{"compound": "thallium iron sulfide (TlFeS₂)", "space_group": "C2/m", "system": "(100) surface, 10.1-Å-thick slab", "method": "MACE-MPA-0 (machine-learned potential)", "remark": "not the ground state", "surface energy σ [J m⁻²]": 0.1}